Crystal & Method & Remark & Exchange rate per path with a surface atom at 25 °C [s⁻¹] & Exchange rate per path with a surface atom at 100 °C [s⁻¹] & Exchange rate per path with a surface atom at 250 °C [s⁻¹] & Exchange rate per path with a surface atom at 400 °C [s⁻¹] \\
\hline
Zr/Mo(211) (single adatom) & transition-state theory on PBEsol with r2SCAN+rVV10's prefactor & the same calculation in r2SCAN+rVV10 missed its lab check on barriers; the prefactor is assumed, and may be tenfold off & 2.4e-13 & 2.5e-08 & 0.013 & 20 \\
Ta/Au(111) (single adatom) & transition-state theory on RPBE & the same calculation in r2SCAN+rVV10 missed its lab check on barriers; the adatom is metastable, as it's lower once it enters or rearranges the surface; the prefactor is assumed, and may be tenfold off; only a scale, as the barrier is under 3 kT & 2.2e+12 & 3.4e+12 & 6e+12 & 8.8e+12 \\